AlB3PNAs2 [Cm] was studied in r²SCAN+SOC (remark: doubtful: the cell and its end members may not have kept one structure), where its energy of mixing from AlB3P2As2 and AlB3N2As2 in the Cmm2 structure equals 64.85 meV/atom.